Calculated properties

[r²SCAN+rVV10//rev-vdW-DF2] CCHCHCHC* + O* → CCHCHCC* + OH* step on the (110) surface of Mo (remark: the same calculation in rev-vdW-DF2 missed its lab check): activation barrier from the separately adsorbed reactants = 1.77 eV